| Formula | Space group | System | Method | Remark | Result | measured |
|---|---|---|---|---|---|---|
| aluminum monotelluride (AlTe) | R-3m | - | GW (G0W0@PBEsol) | - | calculated VBM–CBM gap 1.7 eV | - |
| Ni3Au3Pd2 | C222 | - | DFT (LDA) | doubtful: it includes the strain energy of another functional's geometry | enthalpy of formation 0.1 eV per atom | - |
| Sn3RhLa | I4mm | - | DFT-HSE06 | - | wavenumber of the lowest-lying optical phonon at the Brillouin zone centre (negative if imaginary) 72.25 1/cm | - |
| LiNi4Sb | C2/m | - | DFT-HSE06 | - | VRH shear modulus G 50.77 GPa; Hill Young's modulus E_H 136.6 GPa; isotropic Poisson ratio (VRH) 0.345; longitudinal wave speed c_L in a polycrystal 5.065 km s⁻¹; transverse acoustic velocity v_T in polycrystalline form 2.462 km s⁻¹; elastic-constant Debye temperature T_D 359.6 K | - |
| TlHgCuTe3 | Cm | - | DFT-PBEsol | - | VRH shear modulus G 15.74 GPa; Hill Young's modulus E_H 42.21 GPa; isotropic Poisson ratio (VRH) 0.341; longitudinal wave speed c_L in a polycrystal 2.969 km s⁻¹; transverse acoustic velocity v_T in polycrystalline form 1.458 km s⁻¹; elastic-constant Debye temperature T_D 153.8 K | - |
| KAgZn3O4 | Cm | - | DFT-r2SCAN | doubtful | one-third of the trace of the high-frequency dielectric tensor 4.650; orientationally averaged refractive index in the long-wavelength limit 2.156 | - |
| cubic cadmium selenide | F-43m | +1% equibiaxial strain in (110) | DFT-r2SCAN | - | mass density 5.442 g/cc; nearest-neighbor distance averaged over all atoms 2.664 Å; minimum first-shell coordination distance d_min of Se 2.664 Å; longest Se–neighbour distance in the first coordination sphere 2.670 Å; strain component in the direction normal to (110) -0.995 % | unstrained CdSe (zinc blende, F-43m): density = 5.66 g/cm³ |
| In5N2AsSb2 | R3m | - | vdW-DF | - | density of electronic states g(E) within roughly 0.2 eV on either side of the Fermi level 0.189 states/eV per atom | - |